Crystal & Space group & Case & Theory & Remark & Substitutional energy [eV] \\
\hline
CaMg2Au2 & P2/m & Ni substituting for Au, 1 in 12 & r2SCAN & - & 1.42 \\
NiB (nickel monoboride) & Cmcm & As$_{Ni}$, on 1 of 12 sublattice sites & r²SCAN+rVV10 & - & 5.17 \\
NiAs-type PtSn & P63/mmc & Cr substituting for Sn, 1 in 16 & PBEsol & - & 2.05 \\
rhombohedral bismuth selenide & R$\bar{3}$m & Ta$_{Bi}$, on 1 of 14 sublattice sites & r2SCAN & doubtful: it includes the strain energy of another functional's geometry & 0.17 \\
Ta2W3S8Se2 & P1 & V substituting for Ta (site 2 of 2), 1 in 4 & N12 & doubtful: it includes the strain energy of another functional's geometry & 0.66 \\
Sr$_{2}$IrAuC & P4/mmm & B$_{C}$, on 1 of 6 sublattice sites & HSE06 & - & 0.66 \\
β-indium monoselenide & - & Nb$_{Se}$, on 1 of 16 sublattice sites & HSE06 & doubtful: it includes the strain energy of another functional's geometry & 5.08 \\
CdZn4O5 & I-4m2 & Cu substituting for Zn (site 1 of 2), 1 in 20 & PBEsol & - & 2.58 \\
Al$_{8}$P$_{5}$Sb$_{3}$ & Amm2 & Si$_{P}$ (site 1 of 4), on 1 of 20 sublattice sites & r2SCAN & - & 2.12 \\
In2Al2PAs3 & Amm2 & Ge substituting for As (site 1 of 2), 1 in 12 & PET-OMat-S (machine-learned potential) & - & 1.26 \\
Rb$_{4}$AuI$_{2}$Cl & P2/m & S$_{Cl}$, on 1 of 4 sublattice sites & PBEsol & - & 3.39 \\
Ca$_{4}$NAsTe & Cmcm & P$_{As}$, on 1 of 4 sublattice sites & HSE06 & - & 0.33 \\
Ca3NiGa3 & P-1 & Pd substituting for Ni, 1 in 4 & PBEsol & - & -0.90 \\
Mg$_{2}$Ge$_{2}$PAs$_{3}$ & C2 & Sn$_{Ge}$, on 1 of 8 sublattice sites & LDA & doubtful: it includes the strain energy of another functional's geometry & -0.06 \\
YbNi$_{4}$Cd & F$\bar{4}$3m & Cu$_{Ni}$, on 1 of 16 sublattice sites & PET-OMat-S (machine-learned potential) & - & 0.10 \\
Ta2W3TiC6 & P4mm & N substituting for C (next to 4 Ta and 2 W), 1 in 24 & BEEF-vdW & doubtful: it includes the strain energy of another functional's geometry & -0.56 \\
cubic BaMoO$_{3}$ & - & Cs$_{Ba}$, on 1 of 8 sublattice sites & HSE06 & doubtful: it includes the strain energy of another functional's geometry & 3.10 \\
Y3ScO6 & R-3 & Ge substituting for Sc (site 1 of 2), 1 in 4 & r²SCAN+rVV10 & - & 7.39 \\
LaIr$_{4}$B$_{4}$ & P4$_{2}$/n & Al$_{B}$, on 1 of 16 sublattice sites & HSE06 & - & 0.44 \\
chalcopyrite-type CuPN$_{2}$ & - & Se$_{N}$, on 1 of 20 sublattice sites & HSE06 & - & 4.34 \\
2H-molybdenum disulfide & P6$_{3}$/mmc & Li$_{Mo}$, on 1 of 8 sublattice sites & r2SCAN & doubtful: it includes the strain energy of another functional's geometry & 4.56 \\
Rh$_{2}$NiGa$_{3}$ & P4/mmm & Al$_{Ga}$ (14-fold site), on 1 of 12 sublattice sites & PBEsol & - & -0.65 \\
MgVO$_{3}$ & Cmcm & Bi$_{V}$, on 1 of 8 sublattice sites & HSE06 & doubtful: it includes the strain energy of another functional's geometry & 6.43 \\
MnS (manganese sulfide) & Cmc2$_{1}$ & N$_{S}$, on 1 of 16 sublattice sites & PET-OMat-S (machine-learned potential) & doubtful & 2.89 \\
rocksalt indium arsenide & - & Cd$_{In}$, on 1 of 16 sublattice sites & PBEsol & - & 0.38 \\
RhPt$_{3}$Zn$_{4}$ & P4/mmm & Mg$_{Zn}$, on 1 of 16 sublattice sites & r2SCAN & - & -0.51 \\
Hf$_{5}$Te$_{4}$ & I4/m & Mn$_{Hf}$ (13-fold site), on 1 of 15 sublattice sites & optB88-vdW & doubtful: it includes the strain energy of another functional's geometry & 1.34 \\
LaRu$_{2}$Ga$_{2}$B & P4/mmm & Li$_{Ga}$, on 1 of 8 sublattice sites & MACE-MPA-0 (machine-learned potential) & - & 1.22 \\
Pt$_{3}$AgCu$_{8}$ & Pmmm & Au$_{Cu}$ (site 4 of 5), on 1 of 32 sublattice sites & r²SCAN+SOC & doubtful: it includes the strain energy of another functional's geometry & 0.34 \\
Y$_{8}$C$_{3}$NSe$_{4}$ & R$\bar{3}$m & Cl$_{Se}$ (site 1 of 2), on 1 of 8 sublattice sites & PET-OMat-S (machine-learned potential) & - & -0.18 \\
Ag3Cu2InSn2 & Pm & Cd substituting for Ag (next to 2 Ag, 4 Cu, 2 In and 3 Sn), 1 in 12 & HSE06 & - & 0.18 \\
spinel titanium disulfide & - & Lu$_{Ti}$, on 1 of 16 sublattice sites & PET-OMAD-S+D3(BJ) (machine-learned potential) & - & 0.17 \\